DFT results

a (11-20)-oriented intermetallic CoNiSn4 surface [R-3m] (8.7 Å film) was studied in HISS, where its work function equals 4.8 eV.
Within MVS, a (100) slab of strontium lanthanum silicide SrLaSi3 [Cmcm] (9.0 Å film) is found to have a work function of 3.6 eV.
Within r2SCAN, a (010)-oriented intermetallic RbKAu2 surface [Amm2] (9.3 Å film) (remark: doubtful: the cells may differ in a second way, such as a distortion that only some of them made, so their differences needn't come from the stated change) is found to have a work function of 2.2 eV.
Within PBEsol, a (10-10)-oriented intermetallic Co3AuSn2 surface [P-3m1] (7.5 Å film) is found to have a work function of 4.6 eV.
Within PBEsol, a (110)-oriented intermetallic PdAgZn2 surface [P4/mmm] (8.0 Å film) is found to have a work function of 4.6 eV.
a (101)-oriented intermetallic La2NiGa10 surface [I4/mmm] (8.5 Å film) was studied in r2SCAN, where its work function equals 4.2 eV.
a (0001)-oriented intermetallic Au3Cu3Ga surface [P63/m] (11.2 Å film) was studied in BLYP, where its work function equals 4.7 eV.
a (110)-oriented intermetallic IrRhAl2 surface [Fm-3m] (10.5 Å film) was studied in PBEsol, where its work function equals 5.1 eV.
Within PBEsol, a (001)-oriented intermetallic RhSn4 surface [I41/acd] (11.6 Å film) is found to have a work function of 4.2 eV.
Within r2SCAN, a (010) slab of gold tin antimonide AuSn3Sb [P21/c] (8.9 Å film) is found to have a work function of 4.3 eV.
Within PBEsol, a (11-20) slab of hafnium zirconium niobium nitride Hf2ZrNbN3 [R3m] (4.8 Å film) is found to have a work function of 3.5 eV.
A (100) slab of barium palladium germanide BaPdGe3 [I4mm] (9.1 Å film) was studied in r2SCAN+SOC, where its work function equals 3.7 eV.
Within r2SCAN+SOC, the (100) surface of IrPdGe2 [Pmn21] (10.9 Å film) is found to have a work function of 4.7 eV.
Within r2SCAN, the (110) surface of ZrPd2Ag [P4/mmm] (4.8 Å film) (remark: doubtful) is found to have a work function of 4.2 eV.
A nanosheet of Hf2VS4Te2 [C2/m] (1 layer) was studied in BEEF-vdW, where its work function equals 5.7 eV.
Within r2SCAN, a (100)-oriented titanium monosilicide surface [Cmmm] (12.6 Å film) is found to have a work function of 3.8 eV.
A (100) slab of niobium silicide Nb2Si [I4/mcm] (12.3 Å film) was studied in r2SCAN, where its work function equals 3.6 eV.
a (110)-oriented Hf4C3N surface [P4/mmm] (9.2 Å film) was studied in r2SCAN, where its work function equals 3.4 eV.
A (10-10) thin film of intermetallic TiPdIn (about 8 Å thick, with Mg for the outermost In) was studied in optB88-vdW, where its work function equals 4.1 eV.
A substitutional vanadium impurity at the tantalum site in a sheet of Hf2TaS3Se3 (25% V) was studied in vdW-DF-C09 (remark: doubtful), where its work function equals 5.2 eV.
Within r2SCAN, a sheet of NbW4S10 [Cm] (2 layers) is found to have a work function of 5.9 eV.
A (110) thin film of intermetallic CaScAu4 (about 10 Å thick) was studied in HISS, where its work function equals 3.7 eV.
a (010)-oriented intermetallic Sr3Mg2Al4 surface [C2/m] (4.8 Å film) was studied in PBEsol, where its work function equals 2.5 eV.
a (010)-oriented intermetallic Au6Sn3Bi surface [Cmc21] (10.8 Å film) was studied in PBEsol, where its work function equals 4.5 eV.